First-principles data

1. Pd2Si (P-62m), dissolved Ag, rich limits set by the pure elements or spontaneous vacancies, ignoring other compounds: RPBE on r2SCAN geometries (remark: the same calculation in r2SCAN missed its lab check) Q (V_Pd mechanism, equilibrium, Pd-rich, from the most stable site) 3.72 eV, activation energy for Pd-vacancy-mediated diffusion at equilibrium under Si-rich conditions, referenced to the most stable site 1.54 eV